{"formula": "PtTe5", "sg": "Cmmm", "case": "at 4.5 GPa", "xc": "optB88-vdW", "lowest zone-centre optic mode frequency (negative when imaginary) [cm⁻¹]": 22.15}